Calculated properties

Zr3B4 (space group Immm) / vdW-DF3-opt2 / N(E) within ~0.4 eV of E_F 0.450 states/eV per atom